Simulation summary

LiTiVO4 in Imma
functional: r²SCAN
maximum local magnetic moment: 1.39 μ_B
μ_0M: 0.00 T

SrTa2O4 in Pbcm
functional: HSE06
theoretical lowest direct bandgap: 2.11 eV
theoretical band gap in the presence of spin-orbit coupling: 1.77 eV
theoretical density: 9.19 g/cc
energy above the convex hull of competing phases: 66 meV per atom

K3LaF6(110) in Ia-3
functional: r2SCAN+rVV10
surface energy per unit area: 0.5 J/m^2

ordered Ba1.5Sr0.5ZrNbO6 in R-3, neutral zirconium vacancy defect (Vac_Zr)
functional: r²SCAN
net moment change per monovacancy (ΔM_vac): 0.00 μ_B

ThCo2Be3Al6(21-30) in P6/mmm, no spin
functional: r²SCAN
surface energy per unit area: 1.8 J/m^2

Ti8C3N4 in R-3m, (01-12) surface
functional: r²SCAN
surface energy per unit area: 1.7 J/m^2

CdIn2Zr2S8 in Imm2
functional: r²SCAN
V/N: 24 Å³/atom

Ba3SiTeSe4 in I4/mcm
functional: HSE06
theoretical bandgap energy: 2.2 eV

Hf2Ti19Al39 in Pmmm
functional: r²SCAN
V/N: 16 Å³/atom

Ni8Nb15WO48 in P1
functional: r2SCAN+U
bulk modulus: 168 GPa

Ta3Ir12Ge2 in Amm2
functional: r²SCAN
bulk modulus: 287 GPa

Li2Ca2SiTe in Pmc2_1
functional: r2SCAN+rVV10
shear modulus G: 27 GPa
Young's modulus E: 65 GPa